crystal & space group & system & theory & result \\
\hline
Hf$_{0.875}$Cr$_{0.125}$O$_2$ & P2$_1$/c & random solid solution & r²SCAN & mean sizes of spin moments in atomic spheres (Cr) 1.68 μB \\
Gd1.5Y0.5BiO2 & I4/mmm & random alloy & r²SCAN & mean sizes of spin moments in atomic spheres (Gd) 6.85 μB \\
Sr2V0.75Mn0.25O4 & I4/mmm & random alloy & r²SCAN+U & mean sizes of spin moments in atomic spheres (V) 0.58 μB; mean sizes of spin moments in atomic spheres (Mn) 3.06 μB \\
(Co$_{0.75}$Cu$_{0.25}$)$_2$MnSn & Fm$\bar{3}$m & random solid solution & r²SCAN & mean sizes of spin moments in atomic spheres (Co) 1.34 μB; mean sizes of spin moments in atomic spheres (Mn) 3.60 μB \\